compound; system; functional; transition level above valence band (-2/-3) [eV]; transition level below conduction band (-2/-3) [eV]
β-silicon nitride; defect pair of a Ge-on-Si substitution and the N vacancy, on N bonded to 3 Si at 1.74 Å on average, magnetization 1 μB per cell at charge -2 and 0 μB per cell at charge -3, not the lowest-energy form at charge -3; HSE06; 4.87; 0.90